Calculations on Sc10SbAs7Se2 (space group Pm) with LDA (remark: doubtful: it includes the strain energy of another functional's geometry) yield a ΔE_mix vs. I4/m Sc5Sb4Se and I4/m Sc5As4Se of 13.38 meV per atom.